First-principles data

| formula | space group | case | functional | remark | result |
|---|---|---|---|---|---|
| Nb3TeI7 | #156 | [11-20] axis strained by +1.6%, remaining dimensions unchanged | rev-vdW-DF2 | - | total energy per atom referenced to zero strain 1.894 meV atom⁻¹; uniaxial tensile stress (negative in compression) 1.277 GPa |
| EuMg2AgSi (europium magnesium silver silicide) | #107 | - | SevenNet-0 (machine-learned potential) | without LO-TO splitting | ω_max(Γ) 252 cm⁻¹ |
| Pb3Sn3C4Ge2 | #25 | - | BEEF-vdW | - | calculated band gap 0.0 eV |
| In2Ga3P5 (indium gallium phosphide) | #8 | [010] axis strained by +2.4%, remaining dimensions unchanged | DFT (PBEsol) | - | harmonic average of the effective mass of holes over crystal directions 0.182 m0; total energy per atom referenced to zero strain 5.121 meV atom⁻¹; uniaxial tensile stress (negative in compression) 3.156 GPa |